Simulation summary

MACE-MPA-0 (machine-learned potential) run on Co3Ni3Pt2 (space group Pmmm, orthorhombic), (1,1) superlattice finished: formation energy = -0.06 eV per atom
MS-PBEl run on LaAg2AlPb (space group I4mm, tetragonal), (1,1) superlattice (remark: doubtful: it includes the strain energy of another functional's geometry) finished: formation energy = -0.40 eV per atom
GGA-PBEsol run on Au3CuIn (space group P3m1, trigonal) finished: formation energy = 0.01 eV per atom
DFT-LDA run on YAgTe2 (space group P-3m1, trigonal) (remark: doubtful: it includes the strain energy of another functional's geometry) finished: formation energy = -0.86 eV per atom
GGA-PBEsol run on Mg4Ru2CuAg (space group P4/mmm), 2 + 2 superlattice finished: formation energy = 0.01 eV per atom
SevenNet-l3i5 (machine-learned potential) run on SrCaRh2O2 (space group Pmmm, orthorhombic), (2,2) superlattice (remark: doubtful: it relaxed to a cell whose proportions differ from the given one's by over 8%) finished: formation energy = -1.15 eV per atom
RPA@r²SCAN run on HfNbCr4 (space group F-43m, cubic) finished: formation energy = -0.11 eV per atom
rev-vdW-DF2 run on Po2Bi2S, sheet finished: formation energy = -0.19 eV per atom
MACE-MPA-0 (machine-learned potential) run on Co2PtPdCuSi (space group Pmm2, orthorhombic), (1,1) superlattice finished: formation energy = 0.02 eV per atom
r²SCAN run on CuAgAs2S2 (space group P2_1/c, monoclinic), (2,2) superlattice finished: formation energy = -0.18 eV per atom
r²SCAN run on Sr4SbBiO (space group I4mm, tetragonal) (remark: doubtful: two programs disagree under PBEsol) finished: formation energy = -1.78 eV per atom
PET-OMat-S (machine-learned potential) run on TaVPd (space group P4mm, tetragonal), (1,1) superlattice finished: formation energy = -0.20 eV per atom
MS-B86bl run on IrCo4 (space group I4/m) (remark: doubtful: it includes the strain energy of another functional's geometry) finished: formation energy = 0.04 eV per atom
PBEsol+D3 run on BaMgPb (space group Pnma) (remark: doubtful: it includes the strain energy of another functional's geometry) finished: formation energy = -0.59 eV per atom
r²SCAN run on La2CoPdGe4Si2 (space group P4mm), 2 + 2 superlattice finished: formation energy = -0.64 eV per atom
optPBE-vdW run on Nb2Co (space group I4/mcm) (remark: doubtful: it includes the strain energy of another functional's geometry) finished: formation energy = -0.18 eV per atom
GGA-PBEsol run on CdHgOTe (space group P-4), 2 + 2 superlattice finished: formation energy = -0.40 eV per atom
GGA-PBEsol run on Ni6MnBi (space group R-3m, rhombohedral), (2,2) superlattice finished: formation energy = 0.05 eV per atom
rVV10 run on TiNb2Cd (space group P42/mmc) (remark: doubtful: it includes the strain energy of another functional's geometry) finished: formation energy = 0.16 eV per atom
HSE run on LiPdAu (space group Imma, orthorhombic), (1,1) superlattice (remark: doubtful: it includes the strain energy of another functional's geometry) finished: formation energy = -0.35 eV per atom
rSCAN run on SnGeTe2, sheet (remark: doubtful: it includes the strain energy of another functional's geometry) finished: formation energy = -0.06 eV per atom
HSE run on HfZr3Ti3In (space group P-6m2, hexagonal), (1,1) superlattice (remark: doubtful: it includes the strain energy of another functional's geometry) finished: formation energy = 0.01 eV per atom
r²SCAN+D3(BJ) run on ZrTiCl4Br4 (space group P2, monoclinic), (1,1) superlattice finished: formation energy = -1.85 eV per atom
MS0 run on LiYbAg2SbP (space group P3m1, trigonal), (1,1) superlattice (remark: doubtful: it includes the strain energy of another functional's geometry) finished: formation energy = -0.56 eV per atom